With hybrid DFT (HSE06), we obtain for Li2Ca4PNSe2 [I4/mmm] (remark: doubtful: it includes the strain energy of another functional's geometry) a mixing enthalpy with respect to P4/mmm LiCa2NSe and P4/mmm LiCa2PSe of -18.54 meV/atom.